Calculated properties

Task: estimate the transition-state theory on HSE06-D3(BJ)//r2SCAN+rVV10 result for bis(cyclopentadienyl)dimethylhafnium adsorbed on a full inhibitor layer of acetic acid (bound by AcOH + OH* → C2H3O2* + H2O; 3.4 per nm²) on amorphous SiO2 with 4.1 OH per nm² (1.45 nm² cell) (remark: not checked against measurements; one patch of a glass that a learned potential made; the slab has a lower form; with estimated vibrations).
Answer: Arrhenius activation energy of molecular desorption at 250 °C 0.69 eV, common logarithm of k_des in s⁻¹ for the molecularly adsorbed species leaving intact at 150 °C 9.6, common logarithm of k_des in s⁻¹ for the molecularly adsorbed species leaving intact at 250 °C 11.2 and common logarithm of k_des in s⁻¹ for the molecularly adsorbed species leaving intact at 350 °C 12.2